H at the Σ5 (210)[001] symmetric tilt grain boundary in fcc Ir, 1.21 solute atoms per nm² by PBEsol (remark: the same calculation in r2SCAN missed its lab check) → segregation energy at the most stable site, relative to the most stable site in bulk Ir (negative = bound) -0.88 eV